We ran r²SCAN on Si2N2O (#36) (sinoite structure, axes c < b < a, uniaxial tension along [010], other stresses relaxed) and found that its [100] lateral strain at a longitudinal tensile strain of 15% is -4.2 %, its [100] lateral strain at a longitudinal tensile strain of 17.5% is -4.9 %, its [100] lateral strain at a longitudinal tensile strain of 20% is -5.5 %, its [100] lateral strain at a longitudinal tensile strain of 22.5% is -6.2 %, its [100] lateral strain at a longitudinal tensile strain of 25% is -6.8 % and its [100] lateral strain at a longitudinal tensile strain of 27.5% is -7.3 %.

When WC (#187) (WC-type phase, hydrostatically compressed to 8 GPa, then stretched along [0001], other stresses kept at their preload values, stress and strain measured from the preloaded state) is calculated with r²SCAN (remark: past the first instability in r2SCAN), the transverse strain ε⊥ orthogonal to [2-1-10] and the load under an applied tensile strain of 30% is -4.7 %, the transverse strain ε⊥ orthogonal to [2-1-10] and the load under an applied tensile strain of 32.5% is -5.1 % and the transverse strain ε⊥ orthogonal to [2-1-10] and the load under an applied tensile strain of 35% is -5.6 %.

We ran r²SCAN on an ordered substitutional alloy with Sc occupying 1/16 of the W sites in W (#229) (neutral W15Sc supercell, space group Pm-3m, uniaxial tension along [100], transverse stresses relaxed) and found that its [010] lateral strain at a longitudinal tensile strain of 1% is -0.3 %, its [010] lateral strain at a longitudinal tensile strain of 2.5% is -0.7 %, its [010] lateral strain at a longitudinal tensile strain of 5% is -1.3 %, its [010] lateral strain at a longitudinal tensile strain of 7.5% is -2.0 %, its [010] lateral strain at a longitudinal tensile strain of 10% is -2.7 % and its [010] lateral strain at a longitudinal tensile strain of 12.5% is -3.4 %.

When CoAl (#221) ([100] tensile deformation with full transverse and shear relaxation) is calculated with r²SCAN (remark: run without spin, though a magnetic state lies lower at the highest stress; past the first instability in r2SCAN), the [010] lateral strain at a longitudinal tensile strain of 42.5% is -9.8 %, the [010] lateral strain at a longitudinal tensile strain of 45% is -10.1 %, the [010] lateral strain at a longitudinal tensile strain of 47.5% is -10.3 %, the [010] lateral strain at a longitudinal tensile strain of 50% is -10.5 %, the [010] lateral strain at a longitudinal tensile strain of 52.5% is -10.7 % and the [010] lateral strain at a longitudinal tensile strain of 55% is -10.8 %.

When InAs (F-43m) (in tension along [210], other stresses relaxed) is calculated with r²SCAN, the [001] lateral strain at a longitudinal tensile strain of 26.2% is -19.0 % and the [001] lateral strain at a longitudinal tensile strain of 27.5% is -22.2 %.

When an ordered alloy with Cu on 1 of 8 Ti sites in TiN (Fm-3m) (neutral Ti7CuN8 cell of symmetry R3m, in tension along [100], other stresses relaxed) is calculated with r²SCAN (remark: the cell distorts with no load, and only one orientation of that was followed), the transverse strain ε⊥ orthogonal to [011] and the load under an applied tensile strain of 9.4% is -1.9 % and the transverse strain ε⊥ orthogonal to [011] and the load under an applied tensile strain of 10% is -2.0 %.

When SiC (#216) (stretched along [100] with all other stress components relaxed to a constant 8 GPa hydrostatic pressure, stress and strain in excess of their hydrostatic values) is calculated with r²SCAN, the [010] lateral strain at a longitudinal tensile strain of 1% is -0.3 %, the [010] lateral strain at a longitudinal tensile strain of 2.5% is -0.6 %, the [010] lateral strain at a longitudinal tensile strain of 5% is -1.2 %, the [010] lateral strain at a longitudinal tensile strain of 7.5% is -1.6 %, the [010] lateral strain at a longitudinal tensile strain of 10% is -2.0 % and the [010] lateral strain at a longitudinal tensile strain of 12.5% is -2.3 %.

When an ordered alloy with Os on 1 of 16 Ru sites in Ru (P63/mmc) (neutral Ru15Os cell of symmetry P-6m2, in tension along [0001], other stresses relaxed) is calculated with r²SCAN, the [2-1-10] lateral strain at a longitudinal tensile strain of 1% is -0.2 %, the [2-1-10] lateral strain at a longitudinal tensile strain of 2.5% is -0.5 %, the [2-1-10] lateral strain at a longitudinal tensile strain of 5% is -1.0 %, the [2-1-10] lateral strain at a longitudinal tensile strain of 7.5% is -1.3 %, the [2-1-10] lateral strain at a longitudinal tensile strain of 8.8% is -1.5 % and the [2-1-10] lateral strain at a longitudinal tensile strain of 10% is -1.7 %.

When CdSe (F-43m) (in tension along [110], other stresses relaxed) is calculated with r²SCAN, the transverse strain ε⊥ orthogonal to [001] and the load under an applied tensile strain of 15% is 1.7 %, the transverse strain ε⊥ orthogonal to [001] and the load under an applied tensile strain of 17.5% is 1.9 %, the transverse strain ε⊥ orthogonal to [001] and the load under an applied tensile strain of 20% is 2.1 % and the transverse strain ε⊥ orthogonal to [001] and the load under an applied tensile strain of 22.5% is 1.8 %.

We ran r²SCAN on ZrN (#225) ([211] tensile deformation with full transverse and shear relaxation) and found that its transverse strain ε⊥ orthogonal to [01-1] and the load under an applied tensile strain of 15% is -3.7 %, its transverse strain ε⊥ orthogonal to [01-1] and the load under an applied tensile strain of 16% is -3.9 %, its transverse strain ε⊥ orthogonal to [01-1] and the load under an applied tensile strain of 17.5% is -4.1 % and its transverse strain ε⊥ orthogonal to [01-1] and the load under an applied tensile strain of 20% is -4.4 %.

When Mo3Al (Pm-3n) (Cr3Si-type structure, in tension along [111], other stresses relaxed) is calculated with r²SCAN, the [1-10] lateral strain at a longitudinal tensile strain of 1% is -0.3 %, the [1-10] lateral strain at a longitudinal tensile strain of 2.5% is -0.7 %, the [1-10] lateral strain at a longitudinal tensile strain of 5% is -1.3 %, the [1-10] lateral strain at a longitudinal tensile strain of 7.5% is -1.9 %, the [1-10] lateral strain at a longitudinal tensile strain of 10% is -2.5 % and the [1-10] lateral strain at a longitudinal tensile strain of 12.5% is -3.1 %.

When RuSi (#221) (under uniaxial compression along [110], all other stress components relaxed) is calculated with r²SCAN (remark: run without spin, though a magnetic state lies lower at the highest stress), the lateral strain normal to both the load axis and [001] at 0.8% axial compression is 0.5 %, the lateral strain normal to both the load axis and [001] at 2% axial compression is 1.2 %, the lateral strain normal to both the load axis and [001] at 4% axial compression is 2.3 %, the lateral strain normal to both the load axis and [001] at 6% axial compression is 3.4 % and the lateral strain normal to both the load axis and [001] at 8% axial compression is 4.5 %.

When HfC (Fm-3m) (in tension along [100], other stresses relaxed) is calculated with r²SCAN (remark: past the first instability in r2SCAN), the [010] lateral strain at a longitudinal tensile strain of 25% is -2.6 %.

We ran r²SCAN on BaF2 (Fm-3m) (fluorite-type structure, in tension along [111], other stresses relaxed) and found that its transverse strain ε⊥ orthogonal to [1-10] and the load under an applied tensile strain of 15% is -3.3 %, its transverse strain ε⊥ orthogonal to [1-10] and the load under an applied tensile strain of 17.5% is -3.6 % and its transverse strain ε⊥ orthogonal to [1-10] and the load under an applied tensile strain of 20% is -3.8 %.

We ran r²SCAN on CdS (#216) ([111] tensile deformation with full transverse and shear relaxation) and found that its transverse strain ε⊥ orthogonal to [1-10] and the load under an applied tensile strain of 1% is -0.3 %, its transverse strain ε⊥ orthogonal to [1-10] and the load under an applied tensile strain of 2.5% is -0.8 %, its transverse strain ε⊥ orthogonal to [1-10] and the load under an applied tensile strain of 5% is -1.5 %, its transverse strain ε⊥ orthogonal to [1-10] and the load under an applied tensile strain of 7.5% is -2.2 %, its transverse strain ε⊥ orthogonal to [1-10] and the load under an applied tensile strain of 10% is -2.8 % and its transverse strain ε⊥ orthogonal to [1-10] and the load under an applied tensile strain of 12.5% is -3.3 %.

We ran r²SCAN on ScN (Fm-3m) (in tension along [100], other stresses relaxed) and found that its [010] lateral strain at a longitudinal tensile strain of 1% is -0.2 % and its [010] lateral strain at a longitudinal tensile strain of 2.5% is -0.5 %.

We ran r²SCAN on NiSi2 (#225) (fluorite structure, uniaxial tension along [100], all other stress components relaxed) and found that its [010] lateral strain at a longitudinal tensile strain of 15% is -4.7 %, its [010] lateral strain at a longitudinal tensile strain of 17.5% is -5.3 %, its [010] lateral strain at a longitudinal tensile strain of 20% is -5.9 %, its [010] lateral strain at a longitudinal tensile strain of 22.5% is -6.4 %, its [010] lateral strain at a longitudinal tensile strain of 25% is -6.9 % and its [010] lateral strain at a longitudinal tensile strain of 27.5% is -7.4 %.

We ran r²SCAN on SnO2 (#136) (rutile-type, [001] uniaxial tension, all other stress components relaxed) (remark: past the first instability in r2SCAN) and found that its transverse strain ε⊥ orthogonal to [100] and the load under an applied tensile strain of 22.5% is -6.3 %, its transverse strain ε⊥ orthogonal to [100] and the load under an applied tensile strain of 25% is -6.7 %, its transverse strain ε⊥ orthogonal to [100] and the load under an applied tensile strain of 27.5% is -7.2 %, its transverse strain ε⊥ orthogonal to [100] and the load under an applied tensile strain of 30% is -7.6 %, its transverse strain ε⊥ orthogonal to [100] and the load under an applied tensile strain of 32.5% is -8.0 % and its transverse strain ε⊥ orthogonal to [100] and the load under an applied tensile strain of 35% is -8.3 %.

We ran r²SCAN on an ordered substitutional alloy with Y occupying 1/16 of the Mo sites in Mo (#229) (neutral Mo15Y supercell, space group Pm-3m, uniaxial tension along [100], transverse stresses relaxed) and found that its transverse strain ε⊥ orthogonal to [010] and the load under an applied tensile strain of 1% is -0.2 %, its transverse strain ε⊥ orthogonal to [010] and the load under an applied tensile strain of 2.5% is -0.6 %, its transverse strain ε⊥ orthogonal to [010] and the load under an applied tensile strain of 5% is -1.2 %, its transverse strain ε⊥ orthogonal to [010] and the load under an applied tensile strain of 7.5% is -1.8 %, its transverse strain ε⊥ orthogonal to [010] and the load under an applied tensile strain of 10% is -2.5 % and its transverse strain ε⊥ orthogonal to [010] and the load under an applied tensile strain of 12.5% is -3.2 %.

When ZnS (#216) ([110] tensile deformation with full transverse and shear relaxation) is calculated with r²SCAN, the transverse strain ε⊥ orthogonal to [001] and the load under an applied tensile strain of 1% is 0.0 %, the transverse strain ε⊥ orthogonal to [001] and the load under an applied tensile strain of 2.5% is 0.1 %, the transverse strain ε⊥ orthogonal to [001] and the load under an applied tensile strain of 5% is 0.2 %, the transverse strain ε⊥ orthogonal to [001] and the load under an applied tensile strain of 7.5% is 0.4 %, the transverse strain ε⊥ orthogonal to [001] and the load under an applied tensile strain of 10% is 0.6 % and the transverse strain ε⊥ orthogonal to [001] and the load under an applied tensile strain of 12.5% is 0.8 %.

When FeAl (#221) ([111] tensile deformation with full transverse and shear relaxation) is calculated with r²SCAN (remark: a lower, probably false magnetic state was set aside; run without spin, though a magnetic state lies lower at the highest stress; past the first instability in r2SCAN), the [1-10] lateral strain at a longitudinal tensile strain of 32.5% is -6.1 %.

We ran r²SCAN on Mo3Si (Pm-3n) (Cr3Si-type structure, in tension along [100], other stresses relaxed) (remark: past the first instability in r2SCAN) and found that its [010] lateral strain at a longitudinal tensile strain of 20% is -3.6 %, its [010] lateral strain at a longitudinal tensile strain of 22.5% is -4.0 %, its [010] lateral strain at a longitudinal tensile strain of 25% is -4.3 %, its [010] lateral strain at a longitudinal tensile strain of 27.5% is -4.6 %, its [010] lateral strain at a longitudinal tensile strain of 30% is -4.9 % and its [010] lateral strain at a longitudinal tensile strain of 32.5% is -5.2 %.

When NiGe (#62) (structure type MnP, lattice parameters b < a < c, [001] tensile test under uniaxial stress conditions) is calculated with r²SCAN, the transverse strain ε⊥ orthogonal to [100] and the load under an applied tensile strain of 1% is -0.4 %, the transverse strain ε⊥ orthogonal to [100] and the load under an applied tensile strain of 2.5% is -1.0 %, the transverse strain ε⊥ orthogonal to [100] and the load under an applied tensile strain of 5% is -2.2 %, the transverse strain ε⊥ orthogonal to [100] and the load under an applied tensile strain of 6.2% is -2.3 %, the transverse strain ε⊥ orthogonal to [100] and the load under an applied tensile strain of 6.9% is -2.3 % and the transverse strain ε⊥ orthogonal to [100] and the load under an applied tensile strain of 7.5% is -2.2 %.

When PtAl2 (Fm-3m) (fluorite-type structure, under a constant hydrostatic pressure of 8 GPa, in tension along [100], other stresses relaxed, stress and strain counted from the hydrostatic state) is calculated with r²SCAN (remark: past the first instability in r2SCAN), the transverse strain ε⊥ orthogonal to [010] and the load under an applied tensile strain of 55% is -13.9 %, the transverse strain ε⊥ orthogonal to [010] and the load under an applied tensile strain of 57.5% is -14.2 %, the transverse strain ε⊥ orthogonal to [010] and the load under an applied tensile strain of 60% is -14.5 %, the transverse strain ε⊥ orthogonal to [010] and the load under an applied tensile strain of 62.5% is -14.9 % and the transverse strain ε⊥ orthogonal to [010] and the load under an applied tensile strain of 65% is -15.3 %.